DFT results

With HSE06 hybrid DFT, we obtain for Co on Hf's site in HfSiO4 (I41/amd) (net spin 4 μB at charge -1 and 3 μB at charge -2) a mass-weighted displacement ΔQ between charge states -1 and -2 of 2.21 amu^½ Å and a maximum ionic displacement between the -1 and -2 charge states of 0.17 angstrom.
With r2SCAN meta-GGA, we obtain for amorphous Ta₃N₅ with one added Ni atom (q = +1 e, Fermi level in mid-gap, arithmetic mean over the global-minimum sites of the cells) (remark: not checked against measurements; a learned potential made the glass) a solution energy referenced to bulk Ni of -0.36 eV and a solution energy with a gas-phase Ni atom as reference of -4.95 eV.
With r2SCAN+rVV10, we obtain for the band of the umbrella of CH3 bonded to N (mixed with the antisymmetric deformation of CH3 bonded to N; 8 modes per cell) at the reacting site after the step Ti(NMe2)4 → Ti(NMe2)3* + NMe2* on Ru(0001)-(2×2)-O (hcp hollow, 1/4 ML) (in-plane cell area of 1.0 nm²) (remark: the product may have lower forms) a relative contribution of the named vibration to the band of 79 %.
With HSE06 + a hydrogenic model with r2SCAN's band mass, we obtain for Be replacing In in InAlP₂ (P4̄m2) (remark: not checked against measurements) a transition level ε(−/0) measured from the VBM of 0.06 eV and a transition level ε(−/0) measured down from the CBM of 2.21 eV.
With PBE0-D3(BJ)/SMD//B3LYP-D4 with 12 explicit outer waters, we obtain for the loss of H⁺ and H₂O from [Hg(C₃H₃O₄)(H₂O)₄]⁺ to give [Hg(C₃H₃O₄)(OH)(H₂O)₂] in water (ligand, in any protonation state: malonate) (remark: the same calculation in ωB97M-V/SMD missed its lab check; the method's mean absolute error on like measurements is 2.2 log units) an ionisation constant pKa at 25 °C of 1.8.
Calculations on the transition state of the gas-phase ligand exchange Cu(dmap)2 + AlCl3 → Cu(dmap)Cl + Al(dmap)Cl2 (doublet path; dmap: 1-dimethylamino-2-propoxide) with ωB97X-D3(BJ) yield a magnitude of ν_imag of 58 1/cm, an internuclear distance R(N–Al) of the additional bond between the two reactant fragments of 2.40 angstrom, a Mayer bond order of the additional N–Al bond between the two reactants of 0.32, a Σq_Hirshfeld (atoms of reactant 1) of 0.36 e and an excess of spin-up over spin-down electrons on the first reactant's atoms of 0.95.
With r2SCAN meta-GGA, we obtain for Mn migration by the vacancy mechanism in NbN (P-6m2) (on Nb's site, paired with a vacancy of Nb) (remark: not checked against measurements; activation energies built on it missed their lab check) a barrier to migration parallel to the (001) plane of 2.56 eV, an upper-bound activation energy for migration in three dimensions of 3.48 eV and a maximum saddle-point energy of the dopant-moving jumps, with the lowest dopant–vacancy pair as zero of 1.55 eV.
With r2SCAN + T-matrix, we obtain for interstitial Fe in wurtzite AlN (P63mc) (charge +3, 1 unpaired electron) (remark: not checked against measurements; the defect's scattering is probably a little low; a charged defect's resonance can depend on the cell's size; leaves out scattering by the defect's spin or reorientation) a ν_res, lowest resonant scattering frequency of phonons, sharp or broad, from phase shifts of 5.7 THz.
Calculations on a Ge atom (bonded to 2 Si at 2.33 to 2.38 Å, 1 Al at 2.38 Å and 1 Ge at 2.42 Å; bonded to the added Al; 1.8 Å into the Si0.75Ge0.25 from the Si0.75Ge0.25/SiO2 interface at the channel's lower face) at a Si dangling bond (backed by two Ge and one O) with Al in place of the Si (charge 0; 0.7 Å into the Si0.75Ge0.25 from the Si0.75Ge0.25/SiO2 interface at the channel's lower face) in a stack of HfO₂/SiO₂ on strained Si₀.₇₅Ge₀.₂₅(001) lattice-matched in plane to Si with HSE06 ΔSCF (remark: atoms' shifts narrowly missed their lab check; one small model of the interface; the alloy is an ordered stand-in) yield a Ge 2p binding energy shift referenced to the average in the interior of defect-free Si₀.₇₅Ge₀.₂₅ of -0.27 eV.
With r2SCAN meta-GGA, we obtain for a Ga atom (bonded to 4 O at 1.83 to 1.87 Å) in amorphous In-Ga-Zn oxide (In:Ga:Zn = 2:3:1) (defect-free, quenched sample 6) (remark: such values missed their lab check; a learned potential made the glass) a ⁷¹Ga quadrupolar coupling constant C_Q of 7.3 MHz and an EFG asymmetry parameter η of 0.76.
With DFT (PBEsol), we obtain for a periodically ordered alloy containing 1 Ag_Mo per 16 Mo lattice sites in molybdenum (Im3̄m) (neutral Mo₁₅Ag supercell, space group Pm-3m, uniaxial tension along [100], transverse stresses relaxed) a σ_true at 1% tensile strain of 3.06 GPa, a σ_true at 2.5% tensile strain of 7.30 GPa, a σ_true at 5% tensile strain of 13.5 GPa, a σ_true at 7.5% tensile strain of 18.3 GPa, a σ_true at 10% tensile strain of 21.3 GPa and a σ_true at 11.2% tensile strain of 21.9 GPa.
Calculations on the aqueous cleavage of the Si-Sb bond of SiH2(OH)-SbH2 (a cluster model of antimony-doped silicon) by F⁻ with NH4⁺ (extra explicit H2O: 3, etchant: 1 mol/L, preassociated, mechanism: associative) with r2SCAN-D4/SMD//B3LYP-D4 (remark: this method missed its lab check; the vibrations don't confirm a saddle) yield a ΔG of TS1 for Si-F bond formation at 25 °C with respect to the separate reactants of 40.9 kJ/mol.